Crystal & Space group & Functional & Work function [eV] \\
\hline
B1 Nb5 Si3 (21-30) surface & #193 & DFT-PBEsol & 4.6 \\